Computed values

When Ta6FeGa2 in P-62m is calculated with AM05 (remark: doubtful: it includes the strain energy of another functional's geometry), the energy of formation is -0.23 eV per atom.
We ran HSE06 on Mg5Rh4Pt in P4/mmm (remark: doubtful: it includes the strain energy of another functional's geometry) and found that its energy of formation is -0.70 eV per atom.
We ran LDA on Au2AlGaS4 in I222 (remark: doubtful: it includes the strain energy of another functional's geometry) and found that its energy of formation is -0.62 eV per atom.
When Sc2C3N6 in C2/m is calculated with OFR2, the energy of formation is -0.79 eV per atom.
When MgCd4S3Se2 in R3m is calculated with MS0 (remark: doubtful: it includes the strain energy of another functional's geometry), the energy of formation is -0.82 eV per atom.
When YNbSi in P4/nmm is calculated with HSE06 (remark: doubtful: it includes the strain energy of another functional's geometry), the energy of formation is -0.74 eV per atom.
When La3SmN4 in Pm-3m is calculated with PBEsol, the energy of formation is -1.30 eV per atom.
We ran PET-MAD-S 1.6+D3(BJ) (machine-learned potential) on PtSn2Nb2S10 in Cm and found that its energy of formation is -0.79 eV per atom.
We ran vdW-DF-cx on Ni4Cu in I4/m (remark: doubtful: it includes the strain energy of another functional's geometry) and found that its energy of formation is 0.03 eV per atom.
We ran mBEEF on Cu2GeSe2Te in Imm2 (remark: doubtful: it includes the strain energy of another functional's geometry) and found that its energy of formation is -0.21 eV per atom.
We ran PET-MAD-S 1.6 (machine-learned potential) on Ba7Sr4Ca in P-3m1 and found that its energy of formation is 0.01 eV per atom.
When LaYAu4 in P4/mmm is calculated with LDA (remark: doubtful: it includes the strain energy of another functional's geometry), the energy of formation is -0.77 eV per atom.
When Ti2W5C3N4 in P3m1 is calculated with vdW-DF-cx (remark: doubtful: it includes the strain energy of another functional's geometry), the energy of formation is -0.65 eV per atom.
We ran PET-OMat-S (machine-learned potential) on VTa3NbC5 in R3m and found that its energy of formation is -0.56 eV per atom.
When In5Sb2PS3 in Pmm2 is calculated with WC (remark: doubtful: it includes the strain energy of another functional's geometry), the energy of formation is -0.24 eV per atom.
We ran LDA on HfZr3Ir4Sb4 in P-42m and found that its energy of formation is -0.70 eV per atom.
We ran HSE06 on RhCu2 in P-3m1 (remark: doubtful: it includes the strain energy of another functional's geometry) and found that its energy of formation is 0.02 eV per atom.
We ran HSE06 on CoAu2AgIn in P3m1 (remark: doubtful: it includes the strain energy of another functional's geometry) and found that its energy of formation is -0.03 eV per atom.
We ran rev-vdW-DF2 on Pd6ZnSi in I4/mmm (remark: doubtful: it includes the strain energy of another functional's geometry) and found that its energy of formation is -0.36 eV per atom.
When Cs2Al2P2S in C2/m is calculated with r2SCAN, the energy of formation is -0.98 eV per atom.
We ran MACE-MPA-0 (machine-learned potential) on HgGeSb2 in I-42d and found that its energy of formation is 0.12 eV per atom.
We ran optPBE-vdW on TaCoGe in P-43m (remark: doubtful: it includes the strain energy of another functional's geometry) and found that its energy of formation is -0.10 eV per atom.
We ran MACE-MPA-0 (machine-learned potential) on Nb10SeO3 in Amm2 (remark: doubtful: it includes the strain energy of another functional's geometry) and found that its energy of formation is -0.79 eV per atom.
When LaBi2Sb2 in Cmcm is calculated with mBEEF (remark: doubtful: it includes the strain energy of another functional's geometry), the energy of formation is -0.48 eV per atom.